{"compound": "the aqueous equilibrium [VOCl(OH)(H2O)3]⁺ ⇌ [VO2Cl(H2O)3] + H⁺", "method": "ωB97M-V/SMD//B3LYP-D4 with 12 explicit outer waters plus a DLPNO-CCSD(T) correction found without them", "remark": "the same calculation in ωB97M-V/SMD missed its lab check; the method's mean absolute error on like measurements is 1.9 log units", "ionisation constant pKa at 25 °C": -5.1}
{"compound": "otherwise hydrogen-covered silicon (110) surface", "system": "reaction H2O(g) → OH* + H* (dissociative adsorption) at two bonded surface atoms (bare Si and bare Si), surface cell area 1.25 nm²", "method": "rev-vdW-DF2//r2SCAN+rVV10", "remark": "r2SCAN+rVV10 missed its lab check on barriers", "energy barrier measured from the adsorbed state [eV]": 0.54, "transition-state energy relative to the separated reactants [eV]": -0.30, "reverse activation barrier Ea(rev) [eV]": 2.33}
{"compound": "SiOCH, modeled as methylated amorphous SiO₂ with 2.8 Si-CH₃ and 1.4 OH per nm²", "system": "bis(cyclopentadienyl)cobalt adsorbed, at a gas pressure of 10 Pa, in a 1.45 nm² simulation cell", "method": "transition-state theory on r2SCAN+rVV10", "remark": "not checked against measurements; one patch of a glass that a learned potential made; the slab may have a lower form", "log10(θ) at adsorption-desorption equilibrium for the intact molecule, 250 °C, reactions ignored": -7.4}
{"compound": "the gas-phase dissociative electron attachment e⁻ + C6H5Br → C6H4Br⁻ (SMILES Brc1[c]cccc1) + H", "system": "parent molecule: bromobenzene", "method": "r2SCAN-D4//ωB97X-D3(BJ)", "remark": "not checked against measurements", "minimum energy thermochemically required for the reaction at 0 K [eV]": 2.98}
{"compound": "N on O's site with added H near the interface of amorphous SiO2 on amorphous InGaZnO4 (model 2)", "system": "1.5 Å into the amorphous InGaZnO4 from interface 1", "method": "HSE06", "remark": "one site in one model; the passivant doesn't stay bonded at the defect", "net spin magnetic moment in charge state +1 [μ_B]": 1, "largest local magnetic moment by Hirshfeld analysis, on N, charge state +1 [μ_B]": 0.82}
{"compound": "V–Ru pair (neutral atoms, isolated)", "system": "lowest-lying state found, rV(r)/(Z_1Z_2) in atomic units", "method": "scalar-relativistic r2SCAN", "remark": "not checked against measurements; r2SCAN's free V atom has a configuration that isn't the lowest in CCSD(T)", "screening function at r = 1.5 Å": 6.46e-05, "screening function at r = 1.6 Å": -0.000231, "screening function at r = 1.8 Å": -0.000462}
{"compound": "amorphous InGaZnO₄ with a low mass density of 5.53 g cm⁻³", "system": "O atom (bonded to 2 In and 1 Ga; 3.81 Å from the defect) at an O vacancy (charge 0; the missing O was bonded to 2 In and 1 Ga; nearest metals Ga at 1.8 Å, In at 1.8 Å, In at 2.7 Å, Ga at 2.9 Å and Zn at 3.3 Å)", "method": "r2SCAN", "remark": "such values missed their lab check; a learned potential made the glass", "¹⁷O quadrupole coupling C_Q (eQV_zz/h) [MHz]": 5.30, "asymmetry parameter of the nuclear quadrupole interaction": 0.63}
{"compound": "wurtzite GaN", "space_group": "P63mc", "system": "P on N's site next to P on N's site, charge 0, atom: P with 4 Ga at 2.19 to 2.21 Å, part of the defect", "method": "HSE06 ΔSCF on r2SCAN geometries", "remark": "such values missed their lab check, which had only other elements", "ΔEB(P 2p) relative to P_Ga (q = +2) [eV]": -6.30}
{"compound": "initially bare wurtzite ZnO(10-10), after adsorbing 4.5 HCl per nm²", "system": "removal of one surface atom as ZnCl2(g), 1.34 nm² cell", "method": "r2SCAN+rVV10", "remark": "not checked against measurements; an upper bound", "removal energy at the easiest site found, with any ligands taken from the surface [eV]": 3.51}
{"compound": "Co at the coincidence heterointerface of Ir(111) on Si-terminated 3C-SiC(111)", "system": "1 solute per 0.77 nm², 4:3 surface unit cell match, twist angle 30°, SiC strain 1.9% and 1.9%", "method": "r2SCAN", "remark": "this method missed its lab check; an idealized interface, with no sites tried inside the SiC; the conductor would break within itself first; includes a transfer of charge that parted faces wouldn't have", "Rice-Wang change in work of separation per solute atom, solute on the SiC fracture surface (negative if embrittling) [eV]": 0.69, "change in Griffith work of interfacial separation due to the solute, per unit area, solute on the SiC free surface after cleavage [J m⁻²]": 0.14}
{"compound": "inward hopping of N atoms at the NiSi(111) surface with Ni/Si termination", "system": "axes b < a < c, 1.3 N atoms/nm², from its most stable site up to 2.15 Å deep to that 2.15 to 4.3 Å deep", "method": "r2SCAN+rVV10 + harmonic transition-state theory on rescaled rev-vdW-DF2 geometries and vibrations", "remark": "not checked against measurements; a whole plane shifted sideways, so it may depend on the slab's size", "common logarithm of the first-order rate constant (s⁻¹) at 200 °C": -0.3, "common logarithm of the first-order rate constant (s⁻¹) at 300 °C": 2.1, "common logarithm of the first-order rate constant (s⁻¹) at 400 °C": 3.7}
{"compound": "rhombohedral Sb2Te3", "space_group": "R-3m", "system": "Na on Sb's site, with the pure elements as reservoirs", "method": "HSE06", "remark": "an unsure finite-size correction; not checked against measurements", "defect formation energy at mid-gap [eV]": -1.74, "defect charge state q (EF at midgap) [e]": -2, "energy of formation for net charge -2 with the electron chemical potential at the VBM [eV]": -1.31}
{"compound": "fluorine interstitial (F_i) in amorphous Ga-Zn oxide with Ga:Zn = 1:5", "system": "fluoride site at q = -1, F–Zn bond lengths 2.00, 2.14 and 2.37 Å, EF at the CBM, referenced to ½F₂", "method": "r2SCAN", "remark": "a learned potential made the glass; not checked against measurements; one site in one model", "energy of formation for charge state -1 [eV]": -3.15}
{"compound": "m-ZrO₂ (space group P21/c) with substitutional Sc at 3.12% of cation sites and F at 1.56% of anion sites", "system": "0 GPa, Zr₃₁ScO₆₃F quasirandom supercell, single configuration", "method": "HSE06", "remark": "not checked against measurements", "mean optical dielectric constant": 4.47}
{"compound": "pseudomorphic Nb film on Ti(0001)", "system": "film thickness of 2 monolayers", "method": "r2SCAN+rVV10", "remark": "the slab's magnetism may be an artefact", "Φ [eV]": 4.73, "minimum first-layer–substrate Ti distance [Å]": 2.79, "top-layer spin magnetic moment per atom (Hirshfeld, absolute value) [μ_B]": 0.00, "d-band center of the top layer relative to the Fermi level [eV]": 0.89}
{"compound": "gaseous TaH2F2⁻", "system": "singlet, anion of: difluorodihydridotantalum", "method": "ωB97M-V//ωB97X-D3(BJ)", "remark": "a ground state's spin is unsure", "triplet energy relative to the singlet (without ZPE) [eV]": 0.14}